DFT results

## (112̄0)-oriented CaCuSb surface in P6₃/mmc, 6.6-Å-thick slab
HSE03+SOC results
remark: doubtful: it includes the strain energy of another functional's geometry
surface energy per unit area: 0.9 J m-2

## (112̄0)-oriented Pt₂Cu₃Al₂ surface in R3m, 4.1-Å-thick slab
DFT-r2SCAN results
surface energy per unit area: 1.7 J m-2

## (112̄0)-oriented MgPbF₆ surface in R3̄, 13.3-Å-thick slab
DFT (LDA) results
remark: doubtful: it includes the strain energy of another functional's geometry
surface energy per unit area: 0.8 J m-2

## (010)-oriented sigma-Ni₂P₂O₇ surface in P2₁/c, 4.9-Å-thick slab
DFT-PBEsol results
remark: not the ground state
surface energy per unit area: 0.6 J m-2